{"compound": "the aqueous cleavage of the Ti-O bond of Ti(OH)3-OSi(OH)3 (a cluster model of a silicate of Ti) by water", "system": "3 further explicit waters, in pure water, hydrolysis", "method": "B3LYP-D4/C-PCM", "remark": "this method missed its lab check; the metal has fewer neighbors than in many solids, so may react far more easily than its film; the metal may hold too few waters; ωB97M-V's barriers on metals are below measured ones; forms with a further bridge, which can be much lower, were left out", "ΔG(lower → upper point) at T = 25 °C using the barrier-determining pair from ωB97M-V [kJ/mol]": 32.0}
{"compound": "ScF3(100) at its sixfold site", "system": "reaction Sc* + 3 F* + Al(CH3)3(g) → Sc vacancy + ScF2(CH3)(g) + AlF(CH3)2(g) at a top Sc atom (originally bonded to 6 F), 1.62 nm² cell", "method": "ωB97M-V//r²SCAN+rVV10", "remark": "r2SCAN+rVV10 missed its lab check on which materials etch; includes a rearrangement of the surface; the vacancy's form may be peculiar to r2SCAN+rVV10", "overall ΔE per removed atom [eV]": 5.04}
{"compound": "one NO molecule on free-standing monolayer h-BN with a six-atom hole (one ring) whose 6 rim atoms each carry one H", "system": "at the transition state for passing through", "method": "r²SCAN+rVV10", "remark": "the molecule can also react with the sheet; within the noise", "adsorbate harmonic frequency with the sheet frozen (5th highest mode) [cm⁻¹]": 72}
{"compound": "defect of charge +2 consisting of holes self-trapped as a peroxide in an amorphous oxide of indium, gallium and zinc in the atomic ratio 1:1:2", "system": "charge +2, as a peroxide ion, with O bonded to Zn at 1.97 Å, Zn at 2.06 Å, In at 2.29 Å, and O bonded to Zn at 2.03 Å, In at 2.32 Å, In at 2.40 Å", "method": "r2SCAN", "remark": "a learned potential made the glass; the holes would rather be in the valence band", "oxygen–oxygen bond length [angstrom]": 1.521, "highest harmonic LVM wavenumber of the defect in a rigid host [cm⁻¹]": 798, "Bader charge averaged over those O atoms [e]": -0.72}
{"compound": "amorphous InGaZnO4 with a low mass density of 4.75 g cm⁻³", "system": "In atom (bonded to 5 O; 2.91 Å from the defect) at interstitial H (charge -1; as H on metal; nearest metals Ga at 1.6 Å, In at 2.9 Å, Zn at 2.9 Å, In at 3.1 Å and Zn at 3.1 Å)", "method": "HSE06 on r²SCAN geometries", "remark": "such values missed their lab check, which had only other elements; a learned potential made the glass; the structure isn't a minimum in HSE06; usually not the lowest form at this charge; includes a lasting rearrangement of the glass", "¹¹⁵In C_Q [MHz]": 295}
{"compound": "surface reaction CH3NH2_ads → CH3_ads + NH2_ads at the Hf/N-terminated (100) surface of HfN", "method": "r²SCAN+rVV10//rev-vdW-DF2", "remark": "not checked against measurements; the program warned about an electronic state", "reaction energy with each species adsorbed separately [eV]": -1.37}
{"compound": "Al3Nb", "space_group": "I4/mmm, tetragonal", "system": "randomly distributed Al vacancies, D0₂₂-type, defect concentration 8% on the aluminum sublattice, 6.2 per 100 sites overall", "method": "LDA on PBEsol geometries", "g(EF), electronic density of states per atom at the Fermi level [states/(eV atom)]": 0.50}
{"compound": "gaseous SnF3Br⁻", "system": "doublet, anion of: bromotrifluorotin", "method": "ωB97X-D3(BJ)", "maximum Hirshfeld spin population on a single F atom": 0.13, "net Hirshfeld spin population at the Br site": 0.29}
{"compound": "the reaction CH3NHCH2* → CH3NHCH* + H* on Co(0001)", "method": "RPBE//rev-vdW-DF2", "remark": "not checked against measurements", "reaction energy with each species adsorbed separately [eV]": -0.01}
{"compound": "reaction Ru(dmbd)(CO)3(g) + 3 H2(g) → Ru(s) + 2 C2H4(g) + 3 CO(g) + 2 CH4(g)", "system": "dmbd: 2,3-dimethylbutadiene", "method": "rev-vdW-DF2", "remark": "this method missed its lab check, putting depositions too far uphill", "reaction energy from total electronic energies [eV]": 1.76, "ΔG_rxn (200 °C, each gas at 1 bar) [eV]": -0.50, "ΔG_rxn (300 °C, each gas at 1 bar) [eV]": -1.00, "ΔG_rxn (400 °C, each gas at 1 bar) [eV]": -1.48}
{"compound": "an N vacancy near the interface of Si4O5N2 on Si(001)", "system": "0.6 Å into the Si from interface 1, at a site bonded to 3 Si", "method": "HSE06", "remark": "one site in one model; the carrier is trapped on other atoms nearby; this method missed its lab check", "0/-1 CTL referenced to the VBM of amorphous Si4O5N2 [eV]": 2.92, "(0/-1) charge transition level below the CBM of amorphous Si4O5N2 [eV]": 3.08}
{"compound": "diamond cubic Si", "system": "C_Si–S_Si center, charge +1, spin 1/2, about C3v symmetry, nucleus: Si with 4 Si at 2.36 Å, 7.19 Å from the atom with the most spin, mean of 3 alike", "method": "PBEsol on HSE06 geometries", "remark": "sensitive to the k-mesh", "spin density integrated over the atom's Voronoi cell [electrons]": 0.007}
{"compound": "hydroxylated α-Al2O3(0001), with 15.3 bridging OH per nm²", "system": "band of the bend of CH bonded to two C (mixed with the bend of OH bonded to two Al and Hf; the 5th highest in wavenumber of 7 such; one mode per cell) at the reacting site after the step O-H* + Hf(MeCp)2Me(OMe) → O-Hf(MeCp)2(OMe)* + CH4, 1.4 nm² cell", "method": "rev-vdW-DF2", "remark": "not checked against measurements; the product may have lower forms", "IR intensity per cell with the field normal to the surface [km/mol]": 3.3}
{"compound": "GaN", "space_group": "P6_3mc, hexagonal", "system": "wurtzite-type crystal structure", "method": "RPBE", "cell parameter a [angstrom]": 3.245, "c [angstrom]": 5.286}
{"compound": "gas-phase dissociation SiH3(NMe2)⁺ → SiH2(NMe2)⁺ + H", "method": "ωB97M-V//ωB97X-D3(BJ)", "remark": "not checked against measurements", "0 K dissociation energy [eV]": 1.92}
{"compound": "surface reaction Ti(NH)Br2_ads → TiBr2_ads + NH_ads at the N/Ti-terminated (100) surface of TiN", "method": "RPBE//rev-vdW-DF2", "remark": "the saddle has no imaginary mode on a rigid slab; the barrier may be too low, as DFT didn't follow the whole path", "activation energy from the adsorbed reactant [eV]": 2.71}
{"compound": "the gas-phase reaction [Al(OEt)3]2 → 2 Al(OEt)3", "method": "ωB97M-V//PBE0-D3(BJ)", "remark": "not checked against measurements", "Δ_dissH(298 K) [kJ/mol]": 281.3, "ΔGr at 298 K and 1 bar [kJ/mol]": 215, "ΔGr at 500 K and 1 bar [kJ/mol]": 170, "ΔGr at 700 K and 1 bar [kJ/mol]": 125}
{"compound": "nitrogen-doped silicon (Fd-3m) with a substitutional dopant concentration of 9.2×10²⁰ cm⁻³ (1.85 at.%)", "system": "ordered neutral dopants, r2SCAN lattice parameters of the pristine host, site symmetry 3m, spin-orbit coupling neglected", "method": "HSE06 on r²SCAN geometries", "remark": "not checked against measurements; another form is close in energy, and other methods may prefer it", "energy change from undoped to doped crystal for the lowest majority-spin sublevel of the conduction band minimum [eV]": -0.034, "lowest majority-spin CBM sublevel spectral weight [%]": 75, "doping-induced shift of the second-lowest sublevel of the split conduction band edge (majority spin) [eV]": 0.421, "spectral weight of the second-lowest level into which the conduction band edge splits (majority spin) [%]": 16}
{"compound": "oxygen vacancy (V_O) close to the interface between amorphous ZrO2 and amorphous Al2O3", "system": "interface 1, depth 5.4 Å into a-ZrO2, 3 zirconium neighbors", "method": "HSE06", "remark": "one site in one model; a lower structure may be missing; this method missed its lab check", "spacing of the (q/q−1) and (q+1/q) charge transition levels, U_eff = ε(q/q−1) − ε(q+1/q), at q = +1 [eV]": -0.21}
{"compound": "clean (111) surface of copper in comparison with amorphous SiO2 bearing 4.1 OH per square nanometer", "system": "initial uptake of pentakis(dimethylamido)tantalum after the inhibitor acetic acid (100 Pa; a layer with a one-molecule gap in each cell wherever it stays), precursor partial pressure 10 Pa", "method": "transition-state theory on optB88-vdW//r²SCAN+rVV10 (no better than guessing on published processes)", "remark": "r2SCAN+rVV10 missed its lab check on sticking probabilities; first steps on ideal surfaces, not a film's selectivity; one patch of a glass that a learned potential made; the limits are for a further step that takes 1 s or no time; the slab has a lower form; this approach missed its lab check on selectivity; uptake on Cu(111) is rough; uptake on SiO2 is rough", "lower limit of log10 of the uptake-rate ratio Cu(111)/SiO2 at 150 °C": -15.0, "log10(uptake rate on Cu(111) / uptake rate on SiO2) at 150 °C, upper limit": -11.2}
{"compound": "neutral B atom interacting with a neutral I atom in vacuum", "system": "lowest electronic state found, relative to the separated-atom limit", "method": "scalar-relativistic CCSD(T)", "remark": "not checked against measurements", "interatomic potential at 1.8 Å [eV]": -2.533, "interatomic potential at 2 Å [eV]": -3.516}
{"compound": "an O vacancy near the interface of amorphous SiO2 on amorphous InGaZnO4 (model 2)", "system": "4.4 Å into the amorphous SiO2 from interface 2, at a site bonded to 2 Si", "method": "TASK", "remark": "one site in one model; a metastable level in HSE06; the same calculation in HSE06 missed its lab check", "+2/+1 CTL referenced to the VBM of amorphous InGaZnO4 [eV]": 1.79}
{"compound": "Ge–H oxidation in GeH(SiH3)(OH)–H (SiGe cluster model) by H2O2(aq)", "system": "one-step oxidation, [etchant] = 1 M, 3 extra explicit H2O", "method": "ωB97M-V/C-PCM//B3LYP-D4", "remark": "this method missed its lab check; B3LYP-D4 and ωB97M-V disagree, so the saddle may be misplaced; probably too high, as this functional overestimates saddles with a long O-O bond; ωB97M-V's barriers for Ge and SiGe are far above those from measured etch rates", "Gibbs energy of activation at 25 °C taken as the largest increase from the reactants or any preceding minimum [kJ/mol]": 162.4, "lg(k/s⁻¹) per bond from Eyring theory at 25 °C and c(etchant) = 1 mol/L": -15.7}
{"compound": "Sb_Si at the coincidence interface of B20 CoSi(001) with O-terminated α-quartz SiO2(0001)", "system": "solute at an Si site, 0.6 Å from the interface plane, 1.54 nm² of interface per solute atom, matching 8:7 surface unit cells, rotated 0°, SiO2 at 2.9% and 1.8% strain", "method": "r2SCAN", "remark": "not checked against measurements; an idealized interface, with no sites tried inside the SiO2; the partner has distorted; the host has moments that may be an artifact; the interface was relaxed in a higher electronic state; the solute relaxes over 1 Å off that site", "segregation energy from substitutional solution in the CoSi bulk (negative when the solute is bound) [eV]": -2.07}
{"compound": "2H-WS2", "space_group": "P63/mmc", "system": "Ag on W's site", "method": "HSE06", "remark": "this charge state isn't settled", "Ag–S nearest-neighbour bond length for charge -4 [angstrom]": 2.51, "distance of the Ag atom from the lattice site, charge -4 [angstrom]": 0.31}
{"compound": "gaseous SbH(OMe)", "system": "name: hydrido(methoxo)antimony", "method": "ωB97M-V//ωB97X-D3(BJ)", "remark": "not checked against measurements", "adiabatic ionisation potential (AIP) [eV]": 7.72}
{"compound": "the gas-phase reaction cyclo[CH(CH2CH3)CH2CH2CH2CH2CH2] → cyclo[C(CHCH3)CH2CH2CH2CH2CH2] + H2", "method": "CCSD(T)//PBE0-D3(BJ)", "remark": "not checked against measurements", "molar enthalpy of reaction at 298 K [kJ/mol]": 116.4}
{"compound": "the reaction Al(CH3)3Br* → Al(CH3)3* + Br* on W(110)", "method": "harmonic transition-state theory on RPBE//rev-vdW-DF2", "remark": "a bond is so stretched that an adsorbate may be little more than its pieces; no saddle, as the path falls straight to the products; further bonds break past the saddle", "log10 of the forward rate coefficient in s⁻¹ at 200 °C": 10.6, "log10 of the forward rate coefficient in s⁻¹ at 300 °C": 10.9, "log10 of the forward rate coefficient in s⁻¹ at 400 °C": 11.1}
{"compound": "silicon-doped, cation-deficient AlN, hexagonal BN-like polymorph with planarity enforced, 12.5% dopant and 4.17% compensating vacancies on cation sites", "system": "0 GPa, Al40Si6N48 quasirandom supercell, single configuration", "method": "HSE06 on r²SCAN+rVV10 geometries", "remark": "this method missed its lab check", "calculated band gap (counting any defect levels) [eV]": 4.5}
{"compound": "α-AlF3(01-12) at its sixfold site", "system": "ligand transfer F* + SiCl4 → Cl* + SiFCl3, which hands Cl to a top Al atom (originally bonded to 6 F; already with 1 Cl in place of as many F), 1.92 nm² cell", "method": "ωB97M-V//r²SCAN+rVV10", "remark": "not checked against measurements", "E_ads of the reactant prior to reaction (more negative = stronger binding) [eV]": -0.63, "final-state energy before desorption, relative to the separated reactants [eV]": 0.34, "E_rxn for the most stable form of the surface found, isolated reactants to isolated products [eV]": 0.33}
{"compound": "dissociative ionization of gaseous CClI3 into CI3 + Cl⁺ + 2 e⁻ by electron impact", "method": "CCSD(T)//ωB97X-D3(BJ)", "minimum energy thermochemically required for the reaction at 0 K [eV]": 15.65}
{"compound": "[Ni(C2H2N3)(H2O)5]+ in aqueous media", "system": "octahedral, triplet, ligand bound by 1 ring N; ligand, in any protonation state: 1,2,3-triazole", "method": "ωB97M-V/SMD//B3LYP-D4 with 12 explicit outer waters", "total IAO charge of the explicit outer hydration shell [e]": 0.21}